Calculated properties

cubic ordered In0.25Al0.75P (P-43m, no. 215), indium-site calcium, atomically ordered alloy by HSE => d_min(Ca–P), q = +1 2.69 Å, off-center distance of the Ca dopant, charge state +1 0.26 Å, d_min(Ca–P), q = 0 2.69 Å, off-center distance of the Ca dopant, charge state 0 0.25 Å, d_min(Ca–P), q = -1 2.66 Å, off-center distance of the Ca dopant, charge state -1 0.02 Å
CsCl-type IrAl(110) / 4 atomic planes of rock-salt TiN(001) / CsCl-type IrAl(110) junction, stacking sequence from the bottom, 7:10:7 surface-cell match, coherency strain at most 0.6%, relative azimuthal rotation of close-packed rows between neighbours 9° then 9° by LAK + Landauer transport (remark: the same calculation in r2SCAN missed its lab check on sharp joins of pure metals; an idealized interface) => RA 17.6 fΩ m², mean electron reflection probability 83.0 %, Landauer conductance per unit cross-sectional area 0.04723 ×10¹⁵ S/m²
Cu3Al (Pmmn), free-standing 0.64 nm thick (010) film, with the a axis shorter than b, 5 atomic layers, both faces Al/Cu-terminated by RPBE on rescaled r2SCAN geometries (remark: this method missed its lab check on elements' work functions) => work function Φ 4.31 eV
clean (010) face of orthorhombic NiSi (Pnma, shortest axis b), surface Ni atom (bonded to 4 Si, and to N of the adsorbate; 0.2 Å above the adsorbate-free surface's top heavy atom; one of 2 alike) beside intact adsorbed Sn(NMe2)4, surface coverage 0.44 nm⁻² by RPBE ΔSCF on r2SCAN+rVV10 geometries (remark: its lab check passed, but had no case like this; the thin slab distorts; the surface is metastable, as it has a lower form; its calibration, in a metal, may not carry over; at best metastable, as a reacted form is lower) => Ni 2p3/2 binding energy (referenced to the Fermi level, calibrated to one measured line) 852.97 eV
wurtzite AlN (P6_3mc, no. 186), complex of a nitrogen vacancy and aluminum-site boron, charge +2, spin 1/2, about Cs symmetry, nucleus: Al with 4 N at 1.88 to 1.91 Å, 3.0 Å from the atom with the most spin, mean of 2 alike by HSE => spin-up minus spin-down electron count in the atom's Voronoi cell 0.004 electrons, atomic s spin population ρs (PAW sphere) 0.001 electrons, PAW-sphere p spin population of the atom 0.002 electrons, d-projected spin magnetization within the atom's PAW sphere 0.001 electrons
interstitial H near the interface of SiO2 on Si0.75Ge0.25(001) strained to Si, 0.6 Å into the amorphous SiO2 from interface 1, bonded to 1 Si at charge +1, bonded to 1 Si at charge -1, Fermi level at the VBM of Si0.75Ge0.25, against H2 molecules by HISS (remark: one site in one model; includes a wider rearrangement of the stack; not checked against measurements) => formation energy, charge state +1 -0.53 eV
alpha-GaN, complex of gallium-site manganese and gallium-site beryllium, most stable configuration of each charge state by HSE (remark: not checked against measurements) => relaxation volume for q = -1, EF at the VBM -5.6 Å³, Ω_rel for q = -1 with EF at the conduction-band minimum -11.7 Å³, biaxial strain coefficient of the formation energy ((001) plane, tensile strain positive) in charge state -1, Fermi energy at the valence-band maximum 85 meV/%, lowest slope of formation energy vs. tensile strain among defect orientations, uniaxial stress along [100], charge -1, Fermi level at the valence band maximum 27 meV/%, max ∂E_form/∂ε for [100] uniaxial stress, tension positive, maximum taken over orientations, charge state q = -1, εF = VBM 33 meV/%
reaction Rh(CH2CHCHCH2)(Cp)* + H* → Rh(CH2CHCHCH2)* + CpH* on Rh(111) precovered with 12.7 H per nm², slab cell with a surface area of 1.57 nm² by harmonic transition-state theory on optB88-vdW//rev-vdW-DF2 (remark: the same calculation in rev-vdW-DF2 missed its lab check on clean surfaces' barriers; an adsorbate's ring lies on the surface, and has nearly left its metal; an adsorbed state may be short-lived; the barrier may be too low, as DFT didn't follow the whole path; may be too fast, as any rise to the separated fragments isn't counted) => common logarithm of the rate constant of the forward reaction in s⁻¹ per site, at 200 °C and unit coverages 5.4, common logarithm of the rate constant of the forward reaction in s⁻¹ per site, at 300 °C and unit coverages 6.8, common logarithm of the rate constant of the forward reaction in s⁻¹ per site, at 400 °C and unit coverages 7.8